{"compound": "amorphous InGaZnO4 of low density (5.53 g/cm³)", "system": "Zn atom (bonded to 4 O; 3.70 Å from the defect) at interstitial H (charge +1; as a hydroxyl; nearest metals Zn at 2.4 Å, Ga at 2.6 Å, Ga at 2.6 Å, In at 3.1 Å and Zn at 3.2 Å)", "method": "LAK on r2SCAN geometries", "remark": "such values missed their lab check; a learned potential made the glass", "quadrupole coupling C_Q of ⁶⁷Zn [MHz]": -21.6}